{"compound": "a free-standing (100) film of 6 cation layers cut from θ (C2/m) Al2O3", "system": "indexed on a 11.8 × 2.9 × 5.6 Å cell, 2×1 cell, with 2 HF taken up on each face per 33 Å² cell", "method": "one-shot HSE06 on r2SCAN+rVV10 orbitals and geometries", "remark": "not checked against measurements; sensitive to the arrangement of H", "change in ionisation energy from the bare film (from the bulk band edge, mean of both faces) [eV]": 0.06}
{"compound": "a free-standing (110) film of 8 cation layers cut from monoclinic (P21/c) ZrO2", "system": "with 3 H2O taken up on each face per 39 Å² cell", "method": "one-shot HSE06 on r2SCAN+rVV10 orbitals and geometries", "remark": "not checked against measurements; sensitive to the arrangement of H", "change in ionisation energy from the bare film (from the bulk band edge, mean of both faces) [eV]": 0.15}
{"compound": "a free-standing (001) film of 6 cation layers cut from monoclinic (P21/c) Hf0.5Zr0.5O2", "system": "Hf and Zr in alternate planes, with 1 × (O replaced by NH) on each face per 27 Å² cell", "method": "one-shot HSE06 on r2SCAN+rVV10 orbitals and geometries", "remark": "not checked against measurements; sensitive to the arrangement of H", "change in ionisation energy from the bare film (from the bulk band edge, mean of both faces) [eV]": -0.99}
{"compound": "slab model of the monoclinic HfO2 (-111) surface (P21/c, free-standing, 5 cation layers)", "system": "H2O adsorbed on both faces, 5 per 44 Å² on each", "method": "one-shot HSE06 on r2SCAN+rVV10 orbitals and geometries", "remark": "not checked against measurements; some molecules are loosely bound and turn easily; sensitive to the arrangement of H", "change in ionisation energy from the bare film (from the bulk band edge, mean of both faces) [eV]": -0.74}
{"compound": "free-standing α-Ga2O3(11-20) slab (corundum, R-3c) with 6 cation layers", "system": "indexing cell 5.0 Å × 5.0 Å × 13.4 Å, H2O uptake of 4 per 39 Å² per side", "method": "one-shot HSE06 on r2SCAN+rVV10 orbitals and geometries", "remark": "not checked against measurements; some molecules are loosely bound and turn easily; sensitive to the arrangement of H", "change in ionisation energy from the bare film (from the bulk band edge, mean of both faces) [eV]": -1.04}
{"compound": "freestanding (100)-oriented film of rocksalt MgO (Fm-3m, 8 cation layers thick)", "system": "2 by 2 cell, each surface having taken up 5 H2O for every 35 Å²", "method": "one-shot HSE06 on r2SCAN+rVV10 orbitals and geometries", "remark": "not checked against measurements; some molecules are loosely bound and turn easily; sensitive to the arrangement of H", "change in ionisation energy from the bare film (from the bulk band edge, mean of both faces) [eV]": -0.89}
{"compound": "c-CeO2(110) (fluorite, Fm-3m, free-standing slab, 8 cation layers)", "system": "H2O adsorbed on both faces, 4 per 42 Å² on each", "method": "one-shot HSE06 on r2SCAN+rVV10 orbitals and geometries", "remark": "not checked against measurements; sensitive to the arrangement of H", "change in ionisation energy from the bare film (from the bulk band edge, mean of both faces) [eV]": 1.17}
{"compound": "free-standing slab model of the anatase (I41/amd) TiO2 (101) surface containing 4 cation layers", "system": "2 by 1 cell, each surface having taken up 4 HF for every 39 Å²", "method": "one-shot HSE06 on r2SCAN+rVV10 orbitals and geometries", "remark": "not checked against measurements; some molecules are loosely bound and turn easily; sensitive to the arrangement of H", "change in ionisation energy from the bare film (from the bulk band edge, mean of both faces) [eV]": 0.83}
{"compound": "(10-10) slab in vacuum with 6 cation layers cleaved from bulk wurtzite AlN (space group P6_3mc)", "system": "2 by 1 cell, each surface having taken up 4 H2O for every 31 Å²", "method": "one-shot HSE06 on r2SCAN+rVV10 orbitals and geometries", "remark": "not checked against measurements; sensitive to the arrangement of H", "change in ionisation energy from the bare film (from the bulk band edge, mean of both faces) [eV]": 0.79}
{"compound": "(10-10) slab in vacuum with 6 cation layers cleaved from bulk wurtzite ZnO (space group P6_3mc)", "system": "2 by 1 cell, each surface having taken up 5 H2O for every 34 Å²", "method": "one-shot HSE06 on r2SCAN+rVV10 orbitals and geometries", "remark": "not checked against measurements; some molecules are loosely bound and turn easily; sensitive to the arrangement of H", "change in ionisation energy from the bare film (from the bulk band edge, mean of both faces) [eV]": 0.07}
{"compound": "6-cation-layer rutile (P42/mnm) GeO2(101) slab in vacuum", "system": "2 by 1 cell, each surface having taken up 1 NH3 for every 46 Å²", "method": "one-shot HSE06 on r2SCAN+rVV10 orbitals and geometries", "remark": "not checked against measurements; sensitive to the arrangement of H", "change in ionisation energy from the bare film (from the bulk band edge, mean of both faces) [eV]": -1.68}